Mg14AlSb (P-6m2); r2SCAN meta-GGA; enthalpy of formation: -0.02 eV/atom
Ta3Nb2VN6 (Pm); PET-OMat-S (machine-learned potential); enthalpy of formation: -1.17 eV/atom